First-principles data

We ran RPBE on r2SCAN geometries on an Pd atom occupying an Zr site in amorphous Zr41Si11N48 (averaged over sites) (remark: not checked against measurements; a learned potential made the glass; some hops differ from the host atom's; some hops don't start from their lowest state; sites were chosen for an easy hop of the host's atom) and found that its vacancy binding energy, Eb, with a neighbouring Zr vacancy (positive if attractive) is -0.75 eV. When Be on Zr's site in amorphous Ru50Zr50 (mean over sites) is calculated with PBEsol on r2SCAN geometries (remark: not checked against measurements; a learned potential made the glass; only 1 site gave a value; sites were chosen for an easy hop of the host's atom), the vacancy binding energy, Eb, with a neighbouring Zr vacancy (positive if attractive) is -0.11 eV and the jump barrier into an adjacent zirconium vacancy is 0.23 eV.